First-principles data

monoclinic InGeS₃ (C2/m) (-2% (001) biaxial strain) was studied in HSE06+D3(BJ), where its calculated bandgap energy equals 1.82 eV.
tetragonal intermetallic Ru₂Ga₃ (I4/mmm) was studied in r2SCAN+D3(BJ), where its V/N equals 13.6 Å3/atom.
hexagonal SrGaSi (strontium gallium silicide) (P6̄m2) was studied in GAM, where its calculated bandgap energy equals 0.00 eV.
Within DFT-LDA, hexagonal Zr₃Ti₃Zn₂Si (zirconium titanium zinc silicide) (P6̄2m) is found to have a calculated bandgap energy of 0.00 eV.
Within PET-MAD-S 1.6 (machine-learned potential), SnGe2SiO8 (P-4) is found to have a V/N of 16.8 Å3/atom.
Within PET-OMat-S (machine-learned potential), MgHgZnCdTe4 (Cm) is found to have a formation energy of -0.48 eV atom⁻¹.
tetragonal intermetallic Ag₅Al (P4/mmm) was studied in r2SCAN meta-GGA (remark: without LO-TO splitting), where its highest-frequency Γ mode without LO–TO splitting equals 243 cm⁻¹.
Within SevenNet-l3i5 (machine-learned potential), Hf2Ru (P4/mmm) is found to have a lowest optical phonon frequency at Γ (imaginary shown as negative) of 34.75 cm⁻¹.